{"formula": "Ti₂W₅", "sg": "Fmmm, orthorhombic", "case": "-1% uniaxial strain along [100]", "xc": "DFT-PBEsol", "electronic DOS in a window of about ±0.2 eV centered on the Fermi energy [states/eV per atom]": 0.836, "total energy per atom referenced to zero strain [meV/atom]": 1.533, "axial stress under uniaxial loading (tensile positive) [GPa]": -3.116}
{"formula": "ordered Si₀.₅Sn₀.₅", "sg": "Fm3̄m, cubic", "xc": "revTPSS", "electronic DOS in a window of about ±0.2 eV centered on the Fermi energy [states/eV per atom]": 0.527, "average Fermi velocity [10⁵ m/s]": 12.95}
{"formula": "RuPdGe", "sg": "P4/nmm", "xc": "MS2", "electronic DOS in a window of about ±0.2 eV centered on the Fermi energy [states/eV per atom]": 1.080}
{"formula": "Pb3Si5", "sg": "P3m1", "xc": "DFT-PBE", "electronic DOS in a window of about ±0.2 eV centered on the Fermi energy [states/eV per atom]": 0.252}
{"formula": "MoReSe3Te", "sg": "P3m1", "case": "at 6 GPa", "xc": "r2SCAN+rVV10", "electronic DOS in a window of about ±0.2 eV centered on the Fermi energy [states/eV per atom]": 0.378, "spin polarization ratio near the Fermi energy [%]": 60.16, "largest atomic spin magnetic moment [μ_B]": 0.854}
{"formula": "TaAsCl", "sg": "R3m, rhombohedral", "case": "at 0.5 GPa", "xc": "PBE+D3(BJ)", "electronic DOS in a window of about ±0.2 eV centered on the Fermi energy [states/eV per atom]": 0.459}
{"formula": "gallium-I", "case": "-1% uniaxial strain along [010]", "xc": "DFT-PBEsol", "electronic DOS in a window of about ±0.2 eV centered on the Fermi energy [states/eV per atom]": 0.228, "average Fermi velocity [10⁵ m/s]": 7.839, "total energy per atom referenced to zero strain [meV/atom]": 0.677, "axial stress under uniaxial loading (tensile positive) [GPa]": -1.031}
{"formula": "Co3NiCu2", "sg": "Cm", "xc": "RPBE", "electronic DOS in a window of about ±0.2 eV centered on the Fermi energy [states/eV per atom]": 0.987, "spin polarization ratio near the Fermi energy [%]": -67.23, "largest atomic spin magnetic moment [μ_B]": 1.689}
{"formula": "PtSn₄", "sg": "Ccce, orthorhombic", "case": "-2.4% biaxial strain in the (001) plane", "xc": "DFT-PBE", "electronic DOS in a window of about ±0.2 eV centered on the Fermi energy [states/eV per atom]": 0.309}
{"formula": "TaMoS₄", "sg": "P6̄m2, hexagonal", "xc": "DFT (LDA)", "electronic DOS in a window of about ±0.2 eV centered on the Fermi energy [states/eV per atom]": 0.394}
{"formula": "NbAg", "sg": "Cmmm, orthorhombic", "xc": "DFT-PBE", "electronic DOS in a window of about ±0.2 eV centered on the Fermi energy [states/eV per atom]": 0.758, "average Fermi velocity [10⁵ m/s]": 5.424, "Voigt–Reuss–Hill shear modulus [GPa]": 41.82, "polycrystalline Young's modulus (Hill) [GPa]": 113.8}
{"formula": "PbVS₃", "sg": "Pm3̄m, cubic", "xc": "DFT-PBEsol", "electronic DOS in a window of about ±0.2 eV centered on the Fermi energy [states/eV per atom]": 0.676}
{"formula": "Ag₂CuSn", "sg": "P6̄m2, hexagonal", "case": "at 8 GPa", "xc": "DFT (r2SCAN)", "electronic DOS in a window of about ±0.2 eV centered on the Fermi energy [states/eV per atom]": 0.305}
{"formula": "Zn3PAs", "sg": "Cmme", "case": "at 8 GPa", "xc": "optB88-vdW", "electronic DOS in a window of about ±0.2 eV centered on the Fermi energy [states/eV per atom]": 0.163}
{"formula": "Ge2VSbTe5", "sg": "P3m1", "case": "+1% uniaxial strain along [11-20]", "xc": "DFT (LDA)", "electronic DOS in a window of about ±0.2 eV centered on the Fermi energy [states/eV per atom]": 0.448, "spin polarization ratio near the Fermi energy [%]": 90.98, "largest atomic spin magnetic moment [μ_B]": 2.615}
{"formula": "GeSiCSn", "sg": "P3m1, trigonal", "xc": "DFT (LDA)", "electronic DOS in a window of about ±0.2 eV centered on the Fermi energy [states/eV per atom]": 0.065}
{"formula": "SnSi₃C₂Ge₂", "sg": "Pmm2, orthorhombic", "xc": "GFN1-xTB (tight binding)", "electronic DOS in a window of about ±0.2 eV centered on the Fermi energy [states/eV per atom]": 0.200}
{"formula": "B2 MgAg", "sg": "Pm-3m", "xc": "DFT-PBE", "electronic DOS in a window of about ±0.2 eV centered on the Fermi energy [states/eV per atom]": 0.283, "average Fermi velocity [10⁵ m/s]": 12.69}
{"formula": "Zr₂Ga₆C", "sg": "Fm3̄m, cubic", "xc": "r2SCAN+SOC", "electronic DOS in a window of about ±0.2 eV centered on the Fermi energy [states/eV per atom]": 0.559}
{"formula": "Ni₂MnGa", "sg": "Fm3̄m, cubic", "case": "+1% biaxial strain in the (001) plane", "xc": "WC", "electronic DOS in a window of about ±0.2 eV centered on the Fermi energy [states/eV per atom]": 0.699, "average Fermi velocity [10⁵ m/s]": 4.130, "spin polarization ratio near the Fermi energy [%]": -32.84, "largest atomic spin magnetic moment [μ_B]": 3.335, "expt.": "unstrained Ni2MnGa (Fm-3m): ordered moment = 3.05 μB (for Mn, 220 K, powder neutron diffraction)"}
{"formula": "ZrIr4Zn", "sg": "F-43m", "case": "at 1.5 GPa", "xc": "DFT (LDA)", "electronic DOS in a window of about ±0.2 eV centered on the Fermi energy [states/eV per atom]": 0.788}
{"formula": "molybdenum phosphide", "sg": "Pnma, orthorhombic", "xc": "DFT-PBEsol", "electronic DOS in a window of about ±0.2 eV centered on the Fermi energy [states/eV per atom]": 0.511}
{"formula": "AlB₄P₅", "sg": "R3m, rhombohedral", "xc": "DFT-PBE", "electronic DOS in a window of about ±0.2 eV centered on the Fermi energy [states/eV per atom]": 0.111}
{"formula": "AlAg", "sg": "C2/m", "case": "+0.5% biaxial strain in the (100) plane", "xc": "PBE+D4", "electronic DOS in a window of about ±0.2 eV centered on the Fermi energy [states/eV per atom]": 0.355, "average Fermi velocity [10⁵ m/s]": 9.472, "total energy per atom referenced to zero strain [meV/atom]": 0.309, "half-trace of the in-plane stress tensor (compression negative) [GPa]": 0.517}